DFT results

At the r2SCAN shifted to the HSE06 gap level, monoclinic Ac2HgF8 (C2/m) shows a n(589 nm) at 45° from the a axis of 1.65, a b-axis refractive index at 589 nm of 1.66 and a refractive index (589 nm, 22° from c) of 1.68.